DFT results

Q: What does hybrid DFT (HSE06) give for Cs4PdSn4 (C2/c, monoclinic)?
A: The calculated least direct gap is 1.06 eV.